First-principles data

Calculations on the band of the Si-Cl stretch of Cl bonded to Si (one mode per cell) at the reacting site after the step O-H* + SiMe3Cl → O-SiMe2Cl* + CH4 on SiO₂ (amorphous, surface OH: 4.1 nm⁻²) (1.5 nm² per periodic cell) with rev-vdW-DF2 (remark: not checked against measurements; one small patch, and a learned potential made the glass; the product may have lower forms; less sure, as it couples to atoms that were held) yield an infrared intensity (per cell, field normal to the surface) of 2.9 km/mol.